[r2SCAN ΔSCF on HSE06 geometries] overlayer of Al2O3 on (001)-oriented In0.5Ga0.5As terminated by cations, In atom (bonded to 3 O at 2.09 to 2.35 Å and 2 As at 2.66 to 2.84 Å; 0.2 Å into the In0.5Ga0.5As from the interface) in a stack (remark: atoms' shifts narrowly missed their lab check; one small model of the interface; the alloy is an ordered stand-in): In 3d XPS peak shift toward higher binding energy from the average position inside the In0.5Ga0.5As = 0.37 eV
[r2SCAN on r2SCAN+rVV10 geometries] hydroxyl-covered (0001) face of alpha-Al2O3 bearing 15.3 bridged OH groups per square nanometre, surface O atom (bonded to 2 Al, and to Mo of the adsorbate; accepting an H bond from O; 0.1 Å above the adsorbate-free surface's top heavy atom) beside the adsorbed product of the step O-H* + Mo(NtBu)2(NMe2)2 → O-Mo(NtBu)2(NMe2)* + HNMe2, coverage = 0.73/nm2 (remark: the product may have lower forms): Bader charge on O in the ground state = -1.35 e, Q_Bader of O (final state, incl. core-hole charge) = -0.84 e
[PBE0-D3(BJ)/SMD//B3LYP-D4] aqueous reaction between HF and Si(OH)F2-CH2SiH3 (a cluster analogue of SiC or SiCO) that breaks the Si–C linkage, with 3 extra explicit water molecules and 1 M etchant, via an associative route (remark: this method missed its lab check): Gibbs free energy barrier at 25 °C (largest rise from the reactants or any preceding minimum) = 144.9 kJ mol⁻¹, log10 of the per-bond transition state theory rate in s⁻¹ at 25 °C in 1 M etchant = -12.6
[r2SCAN+rVV10 with PBEsol's Born charges and ε∞] rutile cell of 8 TiO2 formula units with 2 Ti replaced with Al and 1 O atom removed, most stable structure found, P1 symmetry, monodomain (101) film epitaxially constrained to IrO2, axes referred to ideal rutile, evaluated at fixed strain and 0 K (remark: this method missed its lab check; undoped rutile TiO2 comes out much too soft): smallest eigenvalue of the static dielectric tensor = 28.2, intermediate principal value of the static permittivity tensor = 31.2, max. principal static k-value = 70.4